{"formula": "Hf3Ni4As4", "sg": "Immm", "case": "(011) surface, no spin", "xc": "r²SCAN", "work function φ [eV]": 4.08}
{"formula": "Ga2PdZr", "sg": "Cmcm", "xc": "r²SCAN", "computed bandgap [eV]": 0.00}